Computed values

crystal	symmetry	system	functional	remark	result
ordered In₀.₅Ga₀.₅N	P3m1	uniaxially strained by -4.5% along [11̄00]	r2SCAN	-	energy relative to the unstrained cell 17.43 meV/atom; uniaxial stress, positive in tension -8.954 GPa
ordered GaSe₀.₁₂₅S₀.₈₇₅	P3m1	at 0.5 GPa	LDA	-	theoretical smallest direct gap 1.291 eV
ScMg₂TaS₆	Fm3̄m	-	PBE	-	density 3.383 g/cm³; mean distance to the nearest neighbour 2.610 Å; lattice constant a 9.714 Å; mean distance from the Mg site to its 12 nearest neighbours 3.435 Å
ordered Si₀.₅Ge₀.₃Sn₀.₂	R3m	biaxial ε∥ = -0.75%, (0001) plane	GFN1-xTB (tight binding)	-	volume 24.1 Å³/atom
VAl3	I4/mmm	on the lattice of TaAl3	PBEsol+SOC	-	density of states within about 0.2 eV of the Fermi level 0.234 states/eV per atom; mean Fermi velocity 2.044 10⁵ m/s
ordered NiGe₀.₅Si₀.₅	Pmn2₁	biaxial ε∥ = -1.5%, (001) plane	PBE	-	mean in-plane stress, positive in tension -3.292 GPa
Ba₃ZrTi₂O₉	Pmm2	uniaxially strained by +2% along [001]	PBEsol	-	lattice constant a 4.038 Å; lattice constant b 11.97 Å; lattice constant c 4.210 Å; density 6.062 g/cm³; mean distance to the nearest neighbour 2.109 Å; shortest distance from Ti to its first shell of neighbours 1.816 Å
GaAlAsSb	P3m1	-1% biaxial strain in the (0001) plane	PBE	-	strain normal to the (0001) plane 0.413 %
ordered Si₂.₅Ge₀.₅C₂	P3m1	at 12 GPa	PBEsol	doubtful: the cell's symmetry or starting geometry may have kept it from a lower structure	density of states within about 0.2 eV of the Fermi level 0.172 states/eV per atom
PtAu2CdZn4	R-3m	-	PBEsol	-	volume 15.4 Å³/atom
GaAlAs2	Cm	-0.8% biaxial strain in the (100) plane	PBEsol	-	lattice constant a 14.93 Å; lattice constant b 3.983 Å; lattice constant c 6.884 Å; density 4.507 g/cm³; mean distance to the nearest neighbour 2.446 Å; shortest distance from Al to its first shell of neighbours 2.443 Å
ScTaCl₈	P2	-	PBE	doubtful	hole mass (harmonic mean over directions) 2.265 m_e